First-principles data

r2SCAN predicts that silver niobium boride (AgNb₂B₆) [P6/mmm, no. 191] has a ΔHf of -0.23 eV per atom.

PBEsol predicts that Ba₃SiSe₅ [I4/mcm, no. 140] has a ΔHf of -1.59 eV per atom.

LDA gives ordered In₁.₅Al₀.₅Se₃ [Cm, no. 8] a ΔHf of -0.59 eV per atom.

rMS-RPBEl gives ScGe₂NbO₈ [I4̄, no. 82] a ΔHf of -2.16 eV per atom.

r2SCAN predicts that TiNi2 [Fd-3m] has a ΔHf of -0.35 eV per atom.

MACE-MPA-0 (machine-learned potential) predicts that the Mg-Sc-Pd compound Mg₂ScPd₂ [C2/m, no. 12] has a ΔHf of -0.64 eV per atom.

HSE06 gives Zn₄BeSSe₄ [R3m, no. 160] a ΔHf of -0.87 eV per atom.

RPA@r²SCAN gives potassium zirconium hydride (K₂ZrH₆) [P6̄2m, no. 189] a ΔHf of -0.38 eV per atom.